DFT results

Ti4VGa3 in I4/mmm, Sn substituting for Ga (8-fold site), 1 in 12 / HSE06 (remark: doubtful: it includes the strain energy of another functional's geometry) / substitution energy E_sub 0.39 eV
tetragonal La2Ni3CuAs4 in P-4m2, Pt at the Cu position, 1 out of 4 / PBEsol / substitution energy E_sub -0.47 eV
MgSiO3 post-perovskite in Cmcm, Br substituting for O (site 2 of 2), 1 in 36 / PBEsol / substitution energy E_sub 9.83 eV
tetragonal ScCuGa2 in P4/mmm, Ti at the Sc position, 1 out of 8 / PBEsol / substitution energy E_sub 0.16 eV
cubic ordered Mg2Si0.25Ge0.75 in Pm-3m, P at the Ge position, 1 out of 6 / LDA (remark: doubtful: it includes the strain energy of another functional's geometry) / substitution energy E_sub -0.33 eV
monoclinic Sc4GeAsTe2 in P2/m, Sn at the As position, 1 out of 4 / PBEsol / substitution energy E_sub 1.96 eV
B2 TiRu, Nb at the Ru position, 1 out of 16 / HSE06 / substitution energy E_sub 2.76 eV
D019 WCo3 in P63/mmc, Ge substituting for W, 1 in 6 / BEEF-vdW (remark: doubtful: it includes the strain energy of another functional's geometry) / substitution energy E_sub 0.47 eV
hexagonal URhAl in P-62m, Ag at the Rh position (next to 6 Al and 3 U), 1 out of 9 / MACE-MPA-0 (machine-learned potential) / substitution energy E_sub 2.35 eV
hexagonal Ti4C2GeSn in P-6m2, In at the Sn position, 1 out of 4 / BEEF-vdW / substitution energy E_sub 0.08 eV
cubic TiRhCu4 in F-43m, Hf at the Ti position, 1 out of 4 / PET-OMAD-S (machine-learned potential) / substitution energy E_sub -0.63 eV
V3Ru5 in Pbam, Fe substituting for V (8-fold site), 1 in 12 / r2SCAN / substitution energy E_sub 1.18 eV